Computed values

the gas-phase electron-impact dissociative ionization GeF + e⁻ → Ge⁺ + F + 2e⁻ was studied in CCSD(T)//ωB97X-D3(BJ) (remark: not checked against measurements), where its E_th (thermochemical, 0 K) equals 13.03 eV.
Within ωB97M-V//ωB97X-D3(BJ), AsH⁻ formation by dissociative electron capture in gaseous AsH(vinyl) with loss of a C2H3 radical (remark: not checked against measurements) is found to have an E_th (thermochemical, 0 K) of 1.97 eV.
Within ωB97M-V//ωB97X-D3(BJ), dissociative ionization of gaseous CdF by electron impact to give Cd + F⁺ + 2 e⁻ (remark: not checked against measurements) is found to have an E_th (thermochemical, 0 K) of 20.02 eV.
electron-impact dissociative attachment of SbCl3(NH3) gas forming SbCl2(NH3) and Cl⁻ was studied in B2GP-PLYP-D3(BJ)//ωB97X-D3(BJ) (remark: not checked against measurements), where its E_th (thermochemical, 0 K) equals -0.09 eV.
Within PBE0-D3(BJ)//ωB97X-D3(BJ), the gas-phase dissociative ionization e⁻ + MoO2Cl(OMe) → MoO2Cl + OCH3⁺ (rearranged) + 2 e⁻ (remark: not checked against measurements) is found to have an E_th (thermochemical, 0 K) of 11.42 eV.
Within PBE0-D3(BJ)//ωB97X-D3(BJ), the gas-phase ion-pair formation e⁻ + n-C3F7 → C3F6⁺ + F⁻ + e⁻ (parent molecule: heptafluoropropyl radical) (remark: not checked against measurements) is found to have an E_th (thermochemical, 0 K) of 9.55 eV.
electron-impact ion-pair formation from gas-phase SiHClI2 giving SiHI2⁺ and Cl⁻ was studied in PBE0-D3(BJ)//ωB97X-D3(BJ) (remark: not checked against measurements), where its E_th (thermochemical, 0 K) equals 8.29 eV.
Within r2SCAN-D4//ωB97X-D3(BJ), the gas-phase dissociative electron attachment e⁻ + CHF2CH2 → CH2=CF2 + H⁻ (parent molecule: 2,2-difluoroethyl radical) (remark: not checked against measurements) is found to have an E_th (thermochemical, 0 K) of 0.96 eV.
the gas-phase dissociative electron attachment e⁻ + BCl2(SMe) → BCl2⁻ + SMe was studied in ωB97M-V//ωB97X-D3(BJ) (remark: not checked against measurements), where its E_th (thermochemical, 0 K) equals 3.06 eV.
electron-impact dissociative attachment of AsOCl2 gas forming AsOCl and Cl⁻ was studied in ωB97M-V//ωB97X-D3(BJ) (remark: not checked against measurements), where its E_th (thermochemical, 0 K) equals -2.33 eV.
Within r2SCAN-D4//ωB97X-D3(BJ), the gas-phase dissociative ionization e⁻ + AlH(NMe2) → Al(NMe2)⁺ + H + 2 e⁻ (remark: not checked against measurements) is found to have an E_th (thermochemical, 0 K) of 9.70 eV.
electron-impact ion-pair formation from gas-phase SnH(NH2) giving Sn(NH2)⁺ and H⁻ was studied in CCSD(T)//ωB97X-D3(BJ) (remark: not checked against measurements), where its E_th (thermochemical, 0 K) equals 8.59 eV.
the gas-phase dissociative ionization e⁻ + RhCp(cod) → RhCp⁺ + cod + 2 e⁻ (cod: 1,5-cyclooctadiene) was studied in PBE0-D3(BJ)//ωB97X-D3(BJ) (remark: not checked against measurements), where its E_th (thermochemical, 0 K) equals 10.16 eV.
Within ωB97M-V//ωB97X-D3(BJ), the gas-phase ion-pair formation e⁻ + Ga(iPr)2 → Ga(iPr)⁺ + iPr⁻ + e⁻ (remark: not checked against measurements) is found to have an E_th (thermochemical, 0 K) of 8.36 eV.
the gas-phase dissociative ionization e⁻ + Ta(NtBu)(NMe2) → Ta(NtBu)⁺ + NMe2 + 2 e⁻ was studied in ωB97M-V//ωB97X-D3(BJ) (remark: not checked against measurements; a ground state's spin is unsure; spin-contaminated), where its E_th (thermochemical, 0 K) equals 10.55 eV.
Within CCSD(T)//ωB97X-D3(BJ), the gas-phase dissociative ionization e⁻ + InH2(OiPr) → InH(OiPr) + H⁺ + 2 e⁻ (remark: not checked against measurements) is found to have an E_th (thermochemical, 0 K) of 16.56 eV.
dissociative electron attachment to gas-phase IrBr(CO)3 yielding Ir(CO)3⁻ + Br was studied in r2SCAN-D4//ωB97X-D3(BJ) (remark: not checked against measurements), where its E_th (thermochemical, 0 K) equals 0.74 eV.
Within r2SCAN-D4//ωB97X-D3(BJ), the gas-phase dissociative electron attachment e⁻ + MoOCl(NMe2) → MoCl(NMe2) + O⁻ (remark: not checked against measurements; a ground state's spin is unsure) is found to have an E_th (thermochemical, 0 K) of 5.15 eV.
the gas-phase dissociative electron attachment e⁻ + GaCl2(StBu) → GaCl(StBu) + Cl⁻ was studied in PBE0-D3(BJ)//ωB97X-D3(BJ) (remark: not checked against measurements), where its E_th (thermochemical, 0 K) equals 0.63 eV.
the reaction CF3CH2(g) + e⁻ → CF3⁻(g) + CH2(g) (parent molecule: 2,2,2-trifluoroethyl radical) was studied in PBE0-D3(BJ)//ωB97X-D3(BJ) (remark: not checked against measurements), where its E_th (thermochemical, 0 K) equals 3.00 eV.
the gas-phase ion-pair formation e⁻ + WCpH2 → WH2⁺ (rearranged) + Cp⁻ + e⁻ was studied in ωB97M-V//ωB97X-D3(BJ) (remark: not checked against measurements; a ground state's spin is unsure), where its E_th (thermochemical, 0 K) equals 10.86 eV.
Within PBE0-D3(BJ)//ωB97X-D3(BJ), the gas-phase dissociative electron attachment e⁻ + CF3OCF=CF2 → CF3O⁻ + C2F3 (parent molecule: perfluoro(methyl vinyl ether)) (remark: not checked against measurements) is found to have an E_th (thermochemical, 0 K) of 0.31 eV.
Within B2GP-PLYP-D3(BJ)//ωB97X-D3(BJ), the electron-induced loss of a singly charged chlorine cation from gas-phase ZnCl(NiPr2) leaving neutral Zn(NiPr2) and 2 free electrons (remark: not checked against measurements) is found to have an E_th (thermochemical, 0 K) of 17.50 eV.
Within PBE0-D3(BJ)//ωB97X-D3(BJ), the gas-phase dissociative ionization e⁻ + Cu(OH)(dmap) → Cu(dmap)⁺ + OH + 2 e⁻ (dmap: 1-dimethylamino-2-propoxo) (remark: not checked against measurements) is found to have an E_th (thermochemical, 0 K) of 10.20 eV.